Simulation summary

crystal  system  functional  remark  result
F-43m GaAs host with hafnium incorporated at 3.12% of the gallium lattice positions (6.9×10²⁰ cm⁻³)  ordered doping, neutral -43m-symmetry centers, lattice parameters constrained to those of the undoped r2SCAN crystal  r2SCAN meta-GGA  not checked against measurements  mean nearest-neighbour distance of hafnium 2.564 Å; displacement of the Hf atom from its ideal lattice site 0.00 Å; net magnetic moment per dopant 0.87 Bohr magnetons; mean bond distance between the atom to be replaced and its first neighbours in the perfect host crystal 2.454 Å
orthorhombic Pmc2₁ MgZnO<sub>2</sub> with Hf at 2.6×10²¹ cm⁻³ on 12.5% of Mg sites  ordered alloy, periodic array of neutral dopants, at the undoped r2SCAN lattice, site symmetry m  r2SCAN meta-GGA  not checked against measurements; the host is distorted throughout the cell  mean nearest-neighbour distance of hafnium 1.989 Å; length of the shortest bond to hafnium 1.963 Å; maximum nearest-neighbor (NN) distance d<sub>max</sub> of Hf 2.062 Å; displacement of the Hf atom from its ideal lattice site 0.14 Å; mean bond distance between the atom to be replaced and its first neighbours in the perfect host crystal 1.964 Å; mean normal strain (ε<sub>xx</sub> + ε<sub>yy</sub> + ε<sub>zz</sub>)/3 on freeing the cell 0.962 %